When Br4C2Ce4I (C2/m, #12) is calculated with r²SCAN+rVV10, the μ0M is 0.010 T and the spin polarisation at the Fermi level is 27 %.
When La2Ni3 (Cmce, #64) is calculated with DFT (r2SCAN), the imaginary part of the interband dielectric function at 3 eV is 16 and the imaginary part of the interband dielectric function at 5 eV is 6.7.
When BeCdO2 (I-42d, #122) is calculated with DFT (r2SCAN), the avg. Bader vol. (Cd) is 14.5 Å³, the avg. Bader vol. (Be) is 1.4 Å³ and the avg. Bader vol. (O) is 12.8 Å³.
When Pt3Sc2Zr (Cmmm, #65) is calculated with DFT (r2SCAN), the unscreened intraband plasma energy is 6.30 eV, the unscreened plasma energy (minimum over polarisation directions) is 5.78 eV, the lowest plasmon energy is 2.60 eV, the energy width of the transparent range above the plasmon is 0.00 eV, the Q_LSP (−ε′/ε″) at 633 nm is 0.83 and the solar absorptance of an opaque sample is 35 %.
We ran hybrid DFT (HSE06) on rubidium vanadyl phosphate (P2_12_12_1, #19) and found that its theoretical energy gap is 4.4 eV.
When C12H16N2O3 (P-1, #2) is calculated with r²SCAN+rVV10, the convex hull distance ΔE_hull is 212 meV/atom, the cohesion energy is 4.70 eV atom⁻¹ and the mass density is 1.39 g/cc.
When AuCrO8S2 (C2/m, #12) is calculated with r²SCAN+U, the theoretical energy gap is 2.3 eV.
We ran r²SCAN+rVV10 on Y2SbBr2 (P-3m1) and found that its formation enthalpy is -1.7 eV atom⁻¹.
We ran DFT (r2SCAN) on HfMnRhRu (F-43m, #216) and found that its DOS(EF) (with SOC) is 0.55 per eV per atom and its binding energy per atom relative to free atoms (SOC included) is 5.78 eV atom⁻¹.
We ran r²SCAN+SOC on C12H19BO3 (P-1, #2) and found that its spin-splitting energy ΔE (VB) is 0.00 meV, its α (VB spin splitting) is 0.00 eV Å, its CB spin splitting is 0.00 meV and its conduction-band spin-splitting constant α is 0.00 eV Å.
We ran DFT (r2SCAN) on Sc6Ga2Al (Immm) and found that its Re(ε) at 633 nm is -3.9 and its imaginary part of the dielectric function at 633 nm is 17.
We ran DFT (r2SCAN) on Y2Cu5Al5 (Pmmm) and found that its electronic density of states at the Fermi level N(EF) is 0.27 per eV per atom.
We ran r²SCAN+U on Ba2Ni3O8 (C2/m, #12) and found that its elastic modulus c46 is 1.7 GPa.
When MgTaCo4 (F-43m) is calculated with DFT (r2SCAN), the DOS(EF) (with SOC) is 1.02 per eV per atom and the binding energy per atom relative to free atoms (SOC included) is 4.65 eV atom⁻¹.
When Mg2Ni3Sc2 (R-3m, #166) is calculated with DFT (r2SCAN), the spectral reflectance R(λ) at 450 nm is 43 %, the spectral reflectance R(λ) at 550 nm is 52 %, the spectral reflectance R(λ) at 633 nm is 58 % and the spectral reflectance R(λ) at 650 nm is 60 %.
We ran r²SCAN+rVV10 on KPuSeTe (R3m, #160) and found that its net spin moment is 1.2 μB/atom.
We ran DFT (r2SCAN) on PdCu5Au6 (Immm) and found that its Fermi-level DOS projected onto Pd 4d orbitals (per eV per Pd atom) is 0.24, its Fermi-level DOS projected onto Cu 3d orbitals (per eV per Cu atom) is 0.097 and its Fermi-level DOS projected onto Au 5d orbitals (per eV per Au atom) is 0.092.
When Sb8Te9 (R-3m, #166) is calculated with r²SCAN+rVV10, the n(Sb 5s) per atom summed over filled states is 1.9, the mean energy of the filled antimony 5s states measured from the Fermi level is -9.42 eV, the n(Sb 5p) per atom summed over filled states is 2.9, the mean energy of the filled antimony 5p states measured from the Fermi level is -4.06 eV, the n(Te 5s) per atom summed over filled states is 1.9 and the mean energy of the filled tellurium 5s states measured from the Fermi level is -11.69 eV.
When BaMg2PdAl (P4/mmm) is calculated with DFT (r2SCAN), the imaginary part of the interband dielectric function at 0.5 eV is 17, the imaginary part of the interband dielectric function at 0.75 eV is 20, the imaginary part of the interband dielectric function at 1 eV is 18, the imaginary part of the interband dielectric function at 1.25 eV is 14, the imaginary part of the interband dielectric function at 1.5 eV is 13 and the imaginary part of the interband dielectric function at 2 eV is 17.
When LiRbTe3U (Cmcm, #63) is calculated with r²SCAN+rVV10, the electron DOS mass mde is 6.5 m_e, the effective conduction band density of states (300 K) is 4.1e+20 cm⁻³, the E(next same-spin CB) − E(lowest CB) is 0.00 eV, the hole mass is 1.9 m_e, the density of states effective mass of holes is 1.7 m_e and the effective density of states in the valence band at 300 K is 5.8e+19 cm⁻³.
When CaCu6In6 (Immm) is calculated with DFT (r2SCAN), the (ρλ)_max (worst transport axis) is 16.6 ×10⁻¹⁶ Ω m².
We ran DFT (r2SCAN) on Al2La8Ru (C2/m, #12) and found that its average La Bader charge is 0.68 e, its average Ru Bader charge is -2.11 e and its average Al Bader charge is -1.68 e.
We ran r²SCAN+rVV10 on Te4V3 (P6_3/m, #176) and found that its DOS(EF) (with SOC) is 0.41 per eV per atom.
We ran r²SCAN+rVV10 on Ga2Se5 (I4/m, #87) and found that its mh* (ab plane) is 0.52 m_e and its hole effective mass along the c axis is 2.9 m_e.
We ran DFT (r2SCAN) on LaNi4Pd (Cmmm, #65) and found that its Fermi-level DOS projected onto La 5d orbitals (per eV per La atom) is 0.26, its Fermi-level DOS projected onto La 4f orbitals (per eV per La atom) is 0.043, its Fermi-level DOS projected onto Ni 3d orbitals (per eV per Ni atom) is 0.86 and its Fermi-level DOS projected onto Pd 4d orbitals (per eV per Pd atom) is 0.24.
We ran r²SCAN+rVV10 on GeIn4Sb2Te (I-42m, #121) and found that its zz component of the In electric-field-gradient tensor in its principal axis system is 15.1 ×10²¹ V/m², its In quadrupolar asymmetry parameter ηQ is 0.72, its In quadrupolar coupling constant CQ (absolute value) is 283 MHz, its max. NQR freq. (In) is 45.1 MHz, its zz component of the Ge electric-field-gradient tensor in its principal axis system is -1.04 ×10²¹ V/m² and its Ge quadrupolar asymmetry parameter ηQ is 0.00.
We ran DFT (r2SCAN) on AgSn4Sr2Zn3 (P-4m2, #115) and found that its V/N is 25 Å³ per atom.
We ran r²SCAN+rVV10 shifted to the HSE06 gap on Cl2IPr (P2_1/m, #11) and found that its RI at 589 nm (vibration direction 3° from a) is 2.12, its nb(589 nm) is 2.20 and its refractive index at 589 nm nearly normal to the ab plane is 2.22.
We ran r²SCAN shifted to the HSE06 gap on Ba2La4CuPtO10 (Cmmm) and found that its long-wavelength refractive index is 2.11, its optical dielectric constant is 4.45, its optical constant n at 589 nm is 2.16, its zero-frequency electronic birefringence Δn(0) is 0.028, its Δn at 589 nm is 0.034 and its reciprocal dispersive power is 30.
We ran r²SCAN+rVV10 on Ca6P2Pt (P-62m, #189) and found that its hyperbolic spectral bandwidth Δ(ħω) is 0.57 eV and its mean imaginary part of the interband dielectric function from 800 to 2500 nm is 7.2.
When Cs3InGa8 (I-4m2) is calculated with r²SCAN shifted to the HSE06 gap, the ordinary refractive index at 589 nm is 3.77 and the refractive index n in the crystallographic c direction at λ = 589 nm is 5.77.
When Br8Na2PbU (P2/m, #10) is calculated with r²SCAN+U shifted to the HSE06 gap, the long-wavelength refractive index is 1.87, the optical dielectric constant is 3.48, the optical constant n at 589 nm is 1.93, the zero-frequency electronic birefringence Δn(0) is 0.101, the Δn at 589 nm is 0.124 and the direct optical absorption onset E_onset at 1 μm⁻¹ is 2.92 eV.